three-coordinated fluorine with two neighboring scandium atoms in a 2.3 nm HfO₂ dielectric (1 nm SiO₂ underlayer, +0.2 V dipole) | HSE06 trap levels in a multiphonon trap-assisted tunnelling and Tsu-Esaki device model | log10(J_gate in A/cm2) -2.58